DFT results

Task: estimate the DFT (PBE) result for RuCoIr (I4mm) (remark: doubtful).
Answer: magnetic moment 0.3 μ_B/atom

Task: estimate the MACE-MPA-0 (machine-learned potential) result for MnFe3N (P4/mmm).
Answer: formation energy -0.1 eV per atom